crystal  space group  system  method  remark  result
Nb6PtAu  Pm-3  (001) biaxial strain, ε_∥ = -2.4%, ε_⊥ = 0  PBE  -  density of states within about 0.2 eV of the Fermi energy 1.175 states/eV per atom; strain-induced change in total energy 34.16 meV atom⁻¹; ⟨σ_∥⟩ (tension positive) -13.07 GPa
NbZr2O6  Immm  at p = 4 GPa  PBE  -  density of states within about 0.2 eV of the Fermi energy 0.612 states/eV per atom
ZrTi2N3  Immm  -1% uniaxial strain along [010]  PBE  -  density of states within about 0.2 eV of the Fermi energy 0.421 states/eV per atom; strain-induced change in total energy 1.710 meV atom⁻¹; σ (uniaxial, tension positive) -5.022 GPa
B32 LiAl  -  +3% axial strain along [001] at fixed cross-section  PBE+D3(BJ)  -  density of states within about 0.2 eV of the Fermi energy 0.158 states/eV per atom; average electron speed at the Fermi level 5.963 10⁵ m/s; strain-induced change in total energy 3.013 meV atom⁻¹; σ (uniaxial, tension positive) 2.118 GPa
Au2Cu2InSn  I4mm  -  PBE  -  density of states within about 0.2 eV of the Fermi energy 0.306 states/eV per atom
LuGa3  Pm-3m  -  BLYP  -  density of states within about 0.2 eV of the Fermi energy 0.381 states/eV per atom; average electron speed at the Fermi level 7.965 10⁵ m/s; shear modulus (VRH average) 21.00 GPa; aggregate Young's modulus Y (VRH) 55.48 GPa; second-order elastic constant C11 83.41 GPa; second-order elastic constant C12 35.62 GPa
SrCaTa2O6  I-42m  at 12 GPa  LDA  -  density of states within about 0.2 eV of the Fermi energy 0.263 states/eV per atom
ZrSi  Cmmm  -  LAK  -  density of states within about 0.2 eV of the Fermi energy 0.393 states/eV per atom; average electron speed at the Fermi level 5.128 10⁵ m/s
RuNi3Ge3Si  Pm  -  r2SCAN+rVV10  -  density of states within about 0.2 eV of the Fermi energy 0.235 states/eV per atom
AuGaOTe  R3m  at p = 2 GPa  PBE  -  density of states within about 0.2 eV of the Fermi energy 0.269 states/eV per atom
Cd4Sb2O  I4/mmm  -  r2SCAN  -  density of states within about 0.2 eV of the Fermi energy 0.186 states/eV per atom
LaPt5  P6/mmm  -  PBEsol  doubtful  density of states within about 0.2 eV of the Fermi energy 0.635 states/eV per atom
CoNi2Sn6  I4/mmm  -  PBEsol  -  density of states within about 0.2 eV of the Fermi energy 0.405 states/eV per atom
GeCSn6  Cm  -  r2SCAN  -  density of states within about 0.2 eV of the Fermi energy 0.179 states/eV per atom
Sc3TiN4  Pm-3m  -  r2SCAN+rVV10  -  density of states within about 0.2 eV of the Fermi energy 0.164 states/eV per atom
Sr2ZrRuO6  I4/m  +3.6% axial strain in the [100] direction  AM05  -  density of states within about 0.2 eV of the Fermi energy 0.287 states/eV per atom; spin polarization ratio near the Fermi energy -76.95 %; maximum site-projected spin moment 1.292 μB
CuSiO3  Pmn21  at p = 2 GPa  r2SCAN  -  density of states within about 0.2 eV of the Fermi energy 0.295 states/eV per atom
LuIn2Ga  P4/mmm  -  revTPSS  -  density of states within about 0.2 eV of the Fermi energy 0.406 states/eV per atom; average electron speed at the Fermi level 7.359 10⁵ m/s
VAsF  P3m1  -  PBE+D2  -  density of states within about 0.2 eV of the Fermi energy 0.611 states/eV per atom
ordered Ta0.5Nb0.5N  P-6m2  (0001) biaxial strain, ε_∥ = -3.6%, ε_⊥ = 0  PBE  -  density of states within about 0.2 eV of the Fermi energy 0.063 states/eV per atom; strain-induced change in total energy 78.76 meV atom⁻¹; ⟨σ_∥⟩ (tension positive) -34.27 GPa
ordered AgGaS0.5Se1.5  P3m1  -  r2SCAN+D4  -  density of states within about 0.2 eV of the Fermi energy 0.223 states/eV per atom
W2Ti  Fmmm  -  LDA  -  density of states within about 0.2 eV of the Fermi energy 1.012 states/eV per atom; average electron speed at the Fermi level 4.499 10⁵ m/s
CaS3  Pmm2  -  PBE  doubtful  density of states within about 0.2 eV of the Fermi energy 0.159 states/eV per atom; average electron speed at the Fermi level 13.71 10⁵ m/s
V2Co3Cu3  C2/m  -1.5% axial strain in the [001] direction  LDA  -  density of states within about 0.2 eV of the Fermi energy 0.636 states/eV per atom
TaN  P-62m  (0001)-plane biaxial strain: +2%  rev-vdW-DF2  doubtful: the k-mesh, or the interpolation on it, may be too coarse  density of states within about 0.2 eV of the Fermi energy 0.098 states/eV per atom
rock salt NbC  -  in the NbN lattice  r2SCAN  -  density of states within about 0.2 eV of the Fermi energy 0.326 states/eV per atom; average electron speed at the Fermi level 8.947 10⁵ m/s
Au3Cu3Sn2  Pmm2  -  vdW-DF-C09  -  density of states within about 0.2 eV of the Fermi energy 0.274 states/eV per atom
LiO  P42/mmc  -  PBEsol  -  density of states within about 0.2 eV of the Fermi energy 0.413 states/eV per atom
NbSi4CGe4  R3m  -  LDA+SOC  -  density of states within about 0.2 eV of the Fermi energy 0.397 states/eV per atom
AlCu  R-3m  +0.5% axial strain in the [0001] direction  PBE  -  density of states within about 0.2 eV of the Fermi energy 0.329 states/eV per atom; average electron speed at the Fermi level 9.409 10⁵ m/s; strain-induced change in total energy 0.192 meV atom⁻¹; σ (uniaxial, tension positive) 1.069 GPa
TiTaSi4  F222  -  RPBE  -  density of states within about 0.2 eV of the Fermi energy 0.262 states/eV per atom
fcc Pt  -  -  RPBE  -  density of states within about 0.2 eV of the Fermi energy 1.873 states/eV per atom; average electron speed at the Fermi level 4.118 10⁵ m/s